DFT results

1. (11-20) N-phase sodium niobate surface, film thickness 8.2 Å: PBEsol average nearest-neighbor distance ⟨d_NN⟩ 1.946 Å, z_max − z_min of the slab's atomic positions 8.880 Å, separation of the closest pair of atoms 1.735 Å
2. zinc-blende InSb in F-43m, (110) surface, 6.9 Å film: WC electron affinity (EA) 4.35 eV [measured: electron affinity 4.59 eV (single crystal, (110) face, photoelectric threshold minus gap)]
3. (11-20) trigonal GaAlAs2 surface in P3m1, film thickness 8.0 Å: r2SCAN VBM depth below vacuum 5.62 eV
4. tetragonal TiTaNbC3 in I4mm, molybdenum dopant on a tantalum site, 1 out of 5: LDA density of electronic states g(E) within roughly 0.4 eV on either side of the Fermi level 0.327 states/eV per atom
5. nisbite (nickel diantimonide), neutral nickel vacancy, 24-site supercell: PBEsol density of electronic states g(E) within roughly 0.4 eV on either side of the Fermi level 0.453 states/eV per atom
6. rhombohedral YInScAlO6 in R3, zinc dopant on an aluminum site, 1 out of 4: r²SCAN+D3(BJ) (remark: doubtful: it includes the strain energy of another functional's geometry) substitution energy 6.37 eV
7. (100) monoclinic Fe2CoNi3 surface in C2, film thickness 4.1 Å: MEAM (force field) surface energy σ 1.88 J m-2
8. orthorhombic ZrTi7N4 in Amm2, neutral nitrogen vacancy (site 1 of 3), 24-site supercell: PBEsol+SOC density of electronic states g(E) within roughly 0.4 eV on either side of the Fermi level 0.661 states/eV per atom
9. (100) tetragonal KMgAs surface in P4/nmm, film thickness 9.2 Å: HSE06@PBE computed minimum direct band gap 1.536 eV
10. Hf2Se3Te in P-3m1, N substituting for Se (site 1 of 3), 5.56% N: optB88-vdW density of electronic states g(E) within roughly 0.4 eV on either side of the Fermi level 0.211 states/eV per atom
11. (10-10) NiAs-type nickel bismuthide surface in P63/mmc, film thickness 10.7 Å: LDA (remark: doubtful: the k-mesh, or the interpolation on it, may be too coarse) density of electronic states g(E) within roughly 0.2 eV on either side of the Fermi level 0.703 states/eV per atom
12. (100) orthorhombic Cu2MnSn surface in Ama2, film thickness 6.4 Å: PBEsol (remark: not the ground state) vacuum work function 4.51 eV